Crystal & Symmetry & Theory & Result \\
\hline
BaCa4Zn & P4/mmm & r2SCAN & interband ε2 (0.5 eV) 53; interband ε2 (0.75 eV) 40; interband ε2 (1 eV) 29; interband ε2 (1.25 eV) 20; interband ε2 (1.5 eV) 15; interband ε2 (2 eV) 6.6 \\
NaPd6Si4 & P-6m2, #187 & r2SCAN & interband ε2 (0.5 eV) 56; interband ε2 (0.75 eV) 47; interband ε2 (1 eV) 54; interband ε2 (1.25 eV) 34; interband ε2 (1.5 eV) 20; interband ε2 (2 eV) 14 \\
BaBiMgF7 & P2_1/c, #14 & r2SCAN & energy of formation -3.44 eV/atom \\
FeRh2Se4 & C2/m & GW (G0W0@HSE06) & computed least direct gap 0.99 eV; computed band gap with spin-orbit coupling 0.79 eV; quasiparticle weight at valence top 0.77; quasiparticle weight at conduction bottom 0.75 \\